Simulation summary

a-SiO₂ with a surface OH coverage of 4.1 per nm², reaction O-H* + AlMe2(OiPr) → O-AlMe(OiPr)* + CH4 (AlMe2(OiPr) = isopropoxodimethylaluminium) at a full inhibitor layer of bis(dimethylamino)dimethylsilane (bound by SiMe2(NMe2)2 + H* → SiC4H12N* + C2H7N; 2.1 per nm²), 1.45 nm² supercell, gas pressure 10 Pa by transition-state theory on r2SCAN+rVV10 (remark: not checked against measurements; one patch of a glass that a learned potential made; the slab has a lower form; with estimated vibrations) => log10 of the prefactor of the reaction from the adsorbed state in s⁻¹ (250 °C) 13.9, log10 of the rate constant of the reaction from the adsorbed state in s⁻¹ (250 °C) 1.6